## amorphous B69Ca21Si10 oxide
r2SCAN+rVV10 results
remark: a learned potential made the glass
harmonic phonon specific heat at 100 K: 0.318 J/g·K
harmonic phonon specific heat at 150 K: 0.474 J/g·K
harmonic phonon specific heat at 200 K: 0.606 J/g·K
harmonic phonon specific heat at 250 K: 0.721 J/g·K
harmonic phonon specific heat at 300 K: 0.819 J/g·K
harmonic phonon specific heat at 400 K: 0.976 J/g·K

## amorphous Hf$_{24.1}$Al$_{16}$O$_{35.3}$N$_{24.6}$
r2SCAN+rVV10 results
remark: a learned potential made the glass
harmonic phonon specific heat at 500 K: 0.385 J/g·K
harmonic phonon specific heat at 600 K: 0.401 J/g·K

## amorphous Si-B-O (cation ratio Si:B = 51:49)
r2SCAN+rVV10 results
remark: a learned potential made the glass; the cells have voids
harmonic phonon specific heat at 500 K: 1.07 J/g·K
harmonic phonon specific heat at 600 K: 1.15 J/g·K

## amorphous germanium-antimony-selenium (21 at.% Ge, 39 at.% Sb and 40 at.% Se)
r2SCAN+rVV10 results
remark: a learned potential made the glass
harmonic phonon specific heat at 100 K: 0.198 J/g·K
harmonic phonon specific heat at 150 K: 0.229 J/g·K
harmonic phonon specific heat at 200 K: 0.243 J/g·K
harmonic phonon specific heat at 250 K: 0.250 J/g·K
harmonic phonon specific heat at 300 K: 0.254 J/g·K
harmonic phonon specific heat at 400 K: 0.259 J/g·K

## iron-cobalt-zirconium glass (62 at.% Fe, 26 at.% Co and 12 at.% Zr)
r2SCAN results
remark: a learned potential made the glass; some cells are partly ordered
harmonic phonon specific heat at 500 K: 0.399 J/g·K
harmonic phonon specific heat at 600 K: 0.402 J/g·K

## amorphous indium-silicon-tellurium (12 at.% In, 35 at.% Si and 53 at.% Te)
r2SCAN+rVV10 results
remark: a learned potential made the glass
harmonic phonon specific heat at 100 K: 0.178 J/g·K
harmonic phonon specific heat at 150 K: 0.211 J/g·K
harmonic phonon specific heat at 200 K: 0.231 J/g·K
harmonic phonon specific heat at 250 K: 0.244 J/g·K
harmonic phonon specific heat at 300 K: 0.251 J/g·K
harmonic phonon specific heat at 400 K: 0.260 J/g·K

## amorphous antimony-selenium (11 at.% Sb and 89 at.% Se)
r2SCAN+rVV10 results
remark: a learned potential made the glass
harmonic phonon specific heat at 100 K: 0.222 J/g·K
harmonic phonon specific heat at 150 K: 0.256 J/g·K
harmonic phonon specific heat at 200 K: 0.273 J/g·K
harmonic phonon specific heat at 250 K: 0.281 J/g·K
harmonic phonon specific heat at 300 K: 0.286 J/g·K
harmonic phonon specific heat at 400 K: 0.291 J/g·K

## amorphous Si-Al-Ca-O (cation ratio Si:Al:Ca = 56:38:6)
r2SCAN+rVV10 results
remark: a learned potential made the glass
harmonic phonon specific heat at 500 K: 0.976 J/g·K
harmonic phonon specific heat at 600 K: 1.04 J/g·K

## amorphous Fe61P23Ti9B7
r2SCAN results
remark: a learned potential made the glass
harmonic phonon specific heat at 500 K: 0.514 J/g·K
harmonic phonon specific heat at 600 K: 0.521 J/g·K

## amorphous Zr$_{23.1}$Hf$_{14.2}$O$_{38.9}$N$_{23.8}$
r2SCAN+rVV10 results
remark: a learned potential made the glass
harmonic phonon specific heat at 500 K: 0.398 J/g·K
harmonic phonon specific heat at 600 K: 0.411 J/g·K

## amorphous W50B27Ta15Si8
r2SCAN results
remark: a learned potential made the glass
harmonic phonon specific heat at 500 K: 0.187 J/g·K
harmonic phonon specific heat at 600 K: 0.191 J/g·K

## amorphous Si60Al40 oxide
r2SCAN+rVV10 results
remark: a learned potential made the glass
harmonic phonon specific heat at 100 K: 0.260 J/g·K
harmonic phonon specific heat at 150 K: 0.418 J/g·K
harmonic phonon specific heat at 200 K: 0.552 J/g·K
harmonic phonon specific heat at 250 K: 0.663 J/g·K
harmonic phonon specific heat at 300 K: 0.756 J/g·K
harmonic phonon specific heat at 400 K: 0.894 J/g·K